cubic MnAl (Pm-3m) by r2SCAN+rVV10 (remark: doubtful) -> atomic volume 13.8 Å^3/atom
rhombohedral LiAsF6 (R-3), -0.8% equibiaxial strain in (0001) by PBE0@PBE -> calculated band gap E_g 9.03 eV